r2SCAN run on (10-10) Nb7S8 surface (P3m1, #156) finished: surface energy = 1.1 J/m2
r2SCAN run on ScAl3O6 (C2/c, #15) finished: volume = 10 Å³/atom